Compound & Case & Method & Remark & Relative Gibbs energy of the pre-reactive complex (25 °C, separated reactants as zero) [kJ/mol] & Free energy of the Si–O bond-forming transition state TS1 relative to the isolated reactants at 25 °C [kJ/mol] & ΔG(INT) vs. separated reactants (adduct, 25 °C) [kJ/mol] & ΔG of TS2 vs. separated reactants (Si–N cleavage, 25 °C) [kJ/mol] & Free energy of the product complex with respect to the isolated reactants at 25 °C [kJ/mol] \\
\hline
the aqueous cleavage of the Si-N bond of Si(NHSiH3)(OSiH3)(OH)-NHSiH3 (a cluster model of silicon oxynitride) by H3PO4 & 3 further explicit waters, etchant at 1 mol/L, associative path & LC-ωPBE-D3(BJ)/SMD//B3LYP-D4 & this method missed its lab check & 24.4 & 44.9 & 2.2 & 22.1 & -30.6 \\